{"compound": "Al6 As1 N1 P4", "space_group": "No. 156", "method": "BEEF-vdW", "remark": "without LO-TO splitting", "maximum zone-center phonon frequency (no LO-TO splitting) [1/cm]": 675}
{"compound": "C13H10N4S5", "space_group": "No. 5", "system": "1 GPa", "method": "rVV10", "remark": "without LO-TO splitting", "maximum zone-center phonon frequency (no LO-TO splitting) [1/cm]": 3276}
{"compound": "Ir1 Ta4 Zn3", "space_group": "No. 47", "method": "PET-MAD-S 1.6 (machine-learned potential)", "remark": "without LO-TO splitting", "maximum zone-center phonon frequency (no LO-TO splitting) [1/cm]": 222}
{"compound": "Ba1 Bi1 N3", "space_group": "No. 221", "method": "DFT (PBEsol)", "remark": "without LO-TO splitting", "maximum zone-center phonon frequency (no LO-TO splitting) [1/cm]": 562}
{"compound": "As1 Rb3 S4", "space_group": "No. 217", "method": "PET-MAD-S 1.6 (machine-learned potential)", "remark": "without LO-TO splitting", "maximum zone-center phonon frequency (no LO-TO splitting) [1/cm]": 373}
{"compound": "Ag2 Ta5 W1", "space_group": "No. 115", "method": "HISS", "remark": "without LO-TO splitting", "maximum zone-center phonon frequency (no LO-TO splitting) [1/cm]": 234}
{"compound": "Ti2Ni4InGa", "space_group": "P4/mmm", "method": "DFT (PBEsol)", "remark": "without LO-TO splitting", "maximum zone-center phonon frequency (no LO-TO splitting) [1/cm]": 271}
{"compound": "Ge5 Ni4 Ti1", "space_group": "No. 123", "method": "PET-OMat-S (machine-learned potential)", "remark": "without LO-TO splitting", "maximum zone-center phonon frequency (no LO-TO splitting) [1/cm]": 243}
{"compound": "ordered In0.25Ga0.75P0.75Sb0.25", "space_group": "No. 156", "method": "r2SCAN meta-GGA", "remark": "without LO-TO splitting", "maximum zone-center phonon frequency (no LO-TO splitting) [1/cm]": 365}
{"compound": "Ca3NbN3", "space_group": "Cmcm", "method": "DFT (PBEsol)", "remark": "without LO-TO splitting", "maximum zone-center phonon frequency (no LO-TO splitting) [1/cm]": 770}
{"compound": "Ru1 V2", "space_group": "No. 164", "method": "MACE-MPA-0 (machine-learned potential)", "remark": "without LO-TO splitting", "maximum zone-center phonon frequency (no LO-TO splitting) [1/cm]": 260}
{"compound": "ordered Hg0.5Cd0.5S0.5Te0.5", "space_group": "No. 160", "system": "under biaxial strain of -2% in the (0001) plane", "method": "rev-vdW-DF2", "remark": "without LO-TO splitting", "maximum zone-center phonon frequency (no LO-TO splitting) [1/cm]": 248}
{"compound": "ordered Si0.5Ge0.25Sn0.25", "space_group": "No. 25", "method": "r2SCAN meta-GGA", "remark": "without LO-TO splitting", "maximum zone-center phonon frequency (no LO-TO splitting) [1/cm]": 451}
{"compound": "Au3 K1 S2", "space_group": "No. 166", "method": "vdW-DF-C09", "remark": "without LO-TO splitting", "maximum zone-center phonon frequency (no LO-TO splitting) [1/cm]": 232}
{"compound": "ordered LiMg0.5Cd0.5Sb", "space_group": "No. 115", "method": "DFT (PBEsol)", "remark": "without LO-TO splitting", "maximum zone-center phonon frequency (no LO-TO splitting) [1/cm]": 320}
{"compound": "Ir1 Ru5", "space_group": "No. 65", "method": "PET-OMat-S (machine-learned potential)", "remark": "without LO-TO splitting", "maximum zone-center phonon frequency (no LO-TO splitting) [1/cm]": 228}
{"compound": "Hf2 N2 Se1", "space_group": "No. 71", "method": "vdW-DF3-opt1", "remark": "without LO-TO splitting", "maximum zone-center phonon frequency (no LO-TO splitting) [1/cm]": 673}
{"compound": "MgAlInSiO6", "space_group": "R3", "method": "MACE-MPA-0 (machine-learned potential)", "remark": "without LO-TO splitting", "maximum zone-center phonon frequency (no LO-TO splitting) [1/cm]": 711}
{"compound": "CrV2ZnN", "space_group": "P4/mmm", "method": "SevenNet-0 (machine-learned potential)", "remark": "without LO-TO splitting", "maximum zone-center phonon frequency (no LO-TO splitting) [1/cm]": 648}
{"compound": "Ag1 Cu2 P1 Se4", "space_group": "No. 121", "method": "PET-MAD-S 1.6+D3(BJ) (machine-learned potential)", "remark": "without LO-TO splitting", "maximum zone-center phonon frequency (no LO-TO splitting) [1/cm]": 364}
{"compound": "In1 N4 Sc2 Y1", "space_group": "No. 47", "method": "DFT (PBEsol)", "remark": "without LO-TO splitting", "maximum zone-center phonon frequency (no LO-TO splitting) [1/cm]": 604}
{"compound": "Se5 Ta1 V1", "space_group": "No. 2", "method": "PET-OMAD-S (machine-learned potential)", "remark": "without LO-TO splitting", "maximum zone-center phonon frequency (no LO-TO splitting) [1/cm]": 300}
{"compound": "C2H8N4O3", "space_group": "No. 14", "system": "0.5 GPa", "method": "rVV10", "remark": "without LO-TO splitting", "maximum zone-center phonon frequency (no LO-TO splitting) [1/cm]": 3402}
{"compound": "ordered In0.5Ga0.5Se", "space_group": "No. 123", "method": "optPBE-vdW", "remark": "without LO-TO splitting", "maximum zone-center phonon frequency (no LO-TO splitting) [1/cm]": 145}
{"compound": "O2 Pd1 Tl2", "space_group": "No. 71", "method": "MACE-MPA-0 (machine-learned potential)", "remark": "without LO-TO splitting", "maximum zone-center phonon frequency (no LO-TO splitting) [1/cm]": 376}
{"compound": "Al4 As3 In2 P3", "space_group": "No. 156", "method": "PET-OMAD-S+D3(BJ) (machine-learned potential)", "remark": "without LO-TO splitting", "maximum zone-center phonon frequency (no LO-TO splitting) [1/cm]": 452}
{"compound": "ordered Sr0.75Ca0.25S", "space_group": "No. 123", "method": "r2SCAN meta-GGA", "remark": "without LO-TO splitting", "maximum zone-center phonon frequency (no LO-TO splitting) [1/cm]": 283}
{"compound": "CrRu2Rh6", "space_group": "C2/m", "method": "SevenNet-0 (machine-learned potential)", "remark": "without LO-TO splitting", "maximum zone-center phonon frequency (no LO-TO splitting) [1/cm]": 232}
{"compound": "Ag1 Fe1 Pd3", "space_group": "No. 63", "method": "DFT (PBEsol)", "remark": "without LO-TO splitting", "maximum zone-center phonon frequency (no LO-TO splitting) [1/cm]": 223}
{"compound": "rock-salt NpS", "method": "DFT (PBEsol)", "remark": "without LO-TO splitting", "maximum zone-center phonon frequency (no LO-TO splitting) [1/cm]": 307}
{"compound": "YReCo4", "space_group": "F-43m", "method": "MACE-MPA-0 (machine-learned potential)", "remark": "without LO-TO splitting", "maximum zone-center phonon frequency (no LO-TO splitting) [1/cm]": 263}
{"compound": "SrNa2S2", "space_group": "I4/mmm", "method": "DFT (PBEsol)", "remark": "without LO-TO splitting", "maximum zone-center phonon frequency (no LO-TO splitting) [1/cm]": 269}